First-principles data

r2SCAN+rVV10 predicts that a magnesium-on-silicon substitution in A15 Cr3Si (1/8 substitution) has a substitution energy of 3.79 eV.
PBEsol predicts that Bi2O2Te (space group I4/mmm, No. 139) has a density of states within about 0.4 eV of the Fermi level of 0.073 states/eV per atom.
PBEsol gives a neutral lithium-site vacancy (site 2 of 3) in Li5IrO4 (space group C2/m, No. 12) (calculated in a cell of 30 atoms) (remark: doubtful) a density of states within about 0.4 eV of the Fermi level of 0.308 states/eV per atom, a spin polarisation near the Fermi level of -5.27 %, a net spin moment of the cell of 2.65 μB and a largest spin moment on one atom of 1.420 μB.
PBEsol predicts that La3Ni4Si2 (space group C2/m, No. 12) has a lowest optical phonon at the zone centre (negative if imaginary) of 52.14 cm⁻¹.
r2SCAN+SOC predicts that the (110) facet of Heusler TiPd2Al (space group Fm-3m, No. 225) (film thickness 10.9 Å) (remark: doubtful: it includes the strain energy of another functional's geometry) has a surface energy of 1.59 J/m².
MACE-MPA-0 (machine-learned potential) gives a neutral Pt vacancy (site 2 of 5) in Y3TaPt12 (space group P4/mmm) (32-atom cell, from the pure elements) a formation energy of 1.96 eV.
PET-MAD-S 1.6 (machine-learned potential) predicts that neutral zirconium on the lead site in Zr5Pb3Sb (space group P63/mcm, No. 193) (36-site supercell, all Δμ = 0 relative to the elemental phases) has a formation energy of 1.74 eV.
SCAN+rVV10 gives CaMoO4 (space group P4/nbm, No. 125) (remark: doubtful) a hole mass (harmonic mean over directions) of 1.959 m_e.
r²SCAN predicts that Pd2NiAu3Sn6 (space group C2/m, No. 12) has a volume of 20.7 Å³ per atom.
WC gives LiFeSiO4 (space group Pc) a largest spin moment on one atom of 3.996 μB.
r²SCAN gives the (11-20) facet of BaPd2Ga (space group P63/mmc, No. 194) (film thickness 8.8 Å) a density of states within about 0.2 eV of the Fermi level of 0.503 states/eV per atom.
HISS+SOC predicts that the (101) facet of RbIF (space group I4/mmm, No. 139) (film thickness 8.1 Å) has an electron affinity of 2.23 eV.